Simulation summary

* amorphous ZrTaWB (atomic ratio Zr:Ta:W:B = 50:8:8:34): DFT (r2SCAN) (remark: a learned potential made the glass) density 7.948 g/cm³, mean coordination 11.3, mean bond length 2.836 Å, formation energy -0.214 eV/atom
* amorphous Hf20Ti13.3O66.7: DFT (r2SCAN) (remark: a learned potential made the glass) static dielectric constant 20.8
* amorphous Al21.8Si15.2O63: r2SCAN+rVV10 (remark: a learned potential made the glass) density 2.709 g/cm³, Young's modulus 103 GPa, mean coordination of the cations 4.26, mean bond length 1.732 Å, formation energy -3.07 eV/atom
* amorphous AsSbPTe (atomic ratio As:Sb:P:Te = 10:40:15:35): r2SCAN with HSE06's shift (remark: a learned potential made the glass) refractive index at 1550 nm 5.263
* amorphous GeSiSe (atomic ratio Ge:Si:Se = 21:39:40): r2SCAN+rVV10 (remark: a learned potential made the glass) density 3.710 g/cm³, Young's modulus 41.6 GPa, mean coordination 3.17, mean bond length 2.373 Å, formation energy -0.114 eV/atom
* amorphous Si31.2K4.3O64.5: r2SCAN with HSE06's shift (remark: a learned potential made the glass) calculated Tauc gap 7.20 eV, refractive index at 633 nm 1.467
* amorphous GeTeSe (atomic ratio Ge:Te:Se = 21:19.8:59.2): hybrid DFT (HSE06) (remark: a learned potential made the glass) calculated gap without tail states 2.04 eV
* amorphous BC (atomic ratio B:C = 65:35, ρ = 2.407 g/cm³): r2SCAN+rVV10 (remark: a learned potential made the glass) Young's modulus 324 GPa, mean coordination 4.50, mean bond length 1.684 Å, formation energy 0.298 eV/atom, pressure -3.1 GPa
* amorphous GaAsTeSe (atomic ratio Ga:As:Te:Se = 10:40:17.5:32.5): r2SCAN+D3 (remark: a learned potential made the glass) formation energy -0.0868 eV/atom
* amorphous Si6Se72Te22: DFT (r2SCAN) (remark: a learned potential made the glass) static dielectric constant 12.7
* amorphous Ca70Zr20Y10: DFT (r2SCAN) (remark: a learned potential made the glass) density 2.394 g/cm³, mean coordination 12.3, mean bond length 3.762 Å, formation energy 0.162 eV/atom
* amorphous As30Ge20Sb18Te32: r2SCAN with HSE06's shift (remark: a learned potential made the glass) refractive index at 1550 nm 4.801